CsAuSe2O8 (P-1) / PBEsol (remark: doubtful) / electron effective mass m* 3.29 m_0